Simulation summary

compound	space group	functional	result
trigonal ZrLi2Br6	P-31m	r2SCAN+rVV10	hole mass (in the ab plane) 3.8 m_e; hole mass (along c) 0.56 m_e
monoclinic WTaCa2O6	P21/c	r2SCAN+U	hole mass (at 6° from a) 4.0 m_e; hole mass (at 6° from the normal to the ab plane) 11 m_e; hole mass (along b) 32 m_e
Cs2MgCd2Se4	C2/m	r2SCAN+rVV10	hole mass (at 19° from c) 0.54 m_e; hole mass (at 19° from the normal to the bc plane) 2.3 m_e; hole mass (along b) 16 m_e
monoclinic C2H2N4O3	P21/c	r2SCAN+rVV10	hole mass (at 3° from the normal to the ab plane) 7.7 m_e; hole mass (at 3° from a) 8.2 m_e; hole mass (along b) 24 m_e
rhombohedral Bi2SrTe4	R-3m	r2SCAN+rVV10	hole mass (in the ab plane) 0.47 m_e; hole mass (along c) 4.8 m_e
Tl2Cu2Zr3S8	C2/m	r²SCAN	hole mass (along b) 0.35 m_e; hole mass (at 6° from the normal to the ab plane) 0.92 m_e
monoclinic Tl5RbBr6	C2/m	r2SCAN+rVV10	hole mass (at 3° from [10−1]) 0.60 m_e; hole mass (at 3° from [101]) 0.71 m_e; hole mass (along b) 1.3 m_e
ZrSe2Cl12	Fdd2	r2SCAN+rVV10	hole mass (along c) 4.0 m_e; hole mass (along a) 12 m_e; hole mass (along b) 16 m_e
monoclinic TiCs2Br4Cl2	C2/m	r2SCAN+rVV10	hole mass (along b) 0.98 m_e; hole mass (along c) 4.4 m_e
Y3Ag4AsS8	R-3m	r²SCAN	hole mass (in the ab plane) 0.49 m_e; hole mass (along c) 0.75 m_e
triclinic C7H9NO6S	P-1	r2SCAN+rVV10	hole mass (at 3° from a) 0.88 m_e; hole mass (at 4° from b) 4.3 m_e
triclinic C12H24N10O8Zn	P-1	r2SCAN+rVV10	hole mass (at 19° from b) 0.72 m_e; hole mass (at 19° from [1−10]) 2.6 m_e
TlSr2TaO6	P21/c	r²SCAN	hole mass (along b) 1.7 m_e; hole mass (along a) 1.7 m_e; hole mass (normal to the ab plane) 3.3 m_e
triclinic CoCuRb2Br6	P-1	r2SCAN+U+rVV10	hole mass (normal to the ab plane) 0.47 m_e; hole mass (at 4° from a) 1.9 m_e; hole mass (at 4° from b) 2.1 m_e
SrSc2Te4	Pnma	r2SCAN+rVV10	hole mass (along a) 0.22 m_e; hole mass (along c) 0.67 m_e; hole mass (along b) 1.5 m_e
trigonal NiSrLiF6	P-31c	r2SCAN+U	hole mass (in the ab plane) 11 m_e